Computed values

Q: What does r2SCAN ΔSCF on r2SCAN+rVV10 geometries give for a surface Ga atom (bonded to 4 O, and to C of the adsorbate; 0.9 Å below the adsorbate-free surface's top heavy atom) beside intact adsorbed InCp on a-InGaZnO$_{4}$ (6.9 OH/nm²) (coverage 0.86 per nm²) (remark: its lab check passed, but had no case like this; one small patch, and a learned potential made the glass; the surface is metastable, as it has a lower form; partly dissociated, with a bond stretched by over 18%)?
A: The Ga 2p3/2 chemical shift referenced to the substrate's own Ga 2p3/2 line is 0.08 eV, the initial-state component of the Ga 2p3/2 binding energy shift with respect to the substrate line is 0.08 eV and the relaxation contribution to the Ga 2p3/2 chemical shift with respect to the substrate peak is 0.00 eV.